Calculated properties

TaVWN3 [Amm2, #38] (+2.4% uniaxial strain parallel to [001]) was studied in DFT (r2SCAN), where its lattice parameter a equals 2.798 angstrom, its lattice constant b equals 2.846 angstrom, its c equals 15.16 angstrom, its crystallographic density D_x equals 12.60 g/cm^3, its avg. NN distance r_NN equals 2.166 angstrom and its shortest Ta–neighbor distance in the first coordination shell equals 2.179 angstrom. Within PBE+D3(BJ), WSSe [P-3m1, #164] (-1.5% uniaxial strain parallel to [11-20]) is found to have a lattice parameter a of 3.211 angstrom, a c of 12.50 angstrom, a crystallographic density D_x of 8.857 g/cm^3, an avg. NN distance r_NN of 2.445 angstrom, a shortest S–neighbor distance in the first coordination shell of 2.405 angstrom and a maximum distance from S to its first-shell neighbors of 2.416 angstrom. InFeO3 [R32, #155] (-1.5% uniaxial strain parallel to [0001]) was studied in DFT-PBE, where its lattice parameter a equals 5.362 angstrom, its c equals 14.06 angstrom, its crystallographic density D_x equals 6.224 g/cm^3, its avg. NN distance r_NN equals 2.047 angstrom, its shortest Fe–neighbor distance in the first coordination shell equals 1.988 angstrom and its maximum distance from Fe to its first-shell neighbors equals 2.139 angstrom. FePtNi6 [P4/mmm, #123] ((110) in-plane biaxial strain of -1%) was studied in DFT-PBEsol, where its lattice parameter a equals 3.545 angstrom, its c equals 7.002 angstrom, its crystallographic density D_x equals 11.38 g/cm^3, its avg. NN distance r_NN equals 2.449 angstrom, its shortest Ni–neighbor distance in the first coordination shell equals 2.437 angstrom and its maximum distance from Ni to its first-shell neighbors equals 2.546 angstrom. Within PBE+D3(BJ), BiSbTe3 [P2/m] (+1% uniaxial strain along [010]) is found to have a lattice parameter a of 7.470 angstrom, a lattice constant b of 4.351 angstrom, a c of 10.41 angstrom, a crystallographic density D_x of 7.183 g/cm^3, an avg. NN distance r_NN of 3.043 angstrom and a shortest Te–neighbor distance in the first coordination shell of 2.990 angstrom. Ta3WN4 [Imm2] (+1% biaxial strain in the (010) plane) was studied in DFT (r2SCAN), where its lattice parameter a equals 2.960 angstrom, its lattice constant b equals 11.46 angstrom, its c equals 5.108 angstrom, its crystallographic density D_x equals 15.01 g/cm^3, its avg. NN distance r_NN equals 2.221 angstrom and its shortest Ta–neighbor distance in the first coordination shell equals 2.215 angstrom. Pb6SnSe7 [I4/mmm, #139] (+2% uniaxial strain parallel to [001]) was studied in DFT-PBE, where its lattice parameter a equals 4.374 angstrom, its c equals 44.24 angstrom, its crystallographic density D_x equals 7.513 g/cm^3, its avg. NN distance r_NN equals 3.092 angstrom, its shortest Se–neighbor distance in the first coordination shell equals 3.089 angstrom and its maximum distance from Se to its first-shell neighbors equals 3.217 angstrom. TlSbTi2O6 [Amm2, #38] was studied in DFT-PBEsol, where its lattice parameter a equals 7.666 angstrom, its lattice constant b equals 5.601 angstrom, its c equals 5.848 angstrom, its crystallographic density D_x equals 6.849 g/cm^3 and its avg. NN distance r_NN equals 1.972 angstrom.